First-principles data

trigonal NdCdOBr3 (No. 164) by r²SCAN (remark: 4f moments left out) → net magnetic moment μ 0.00 μ_B/atom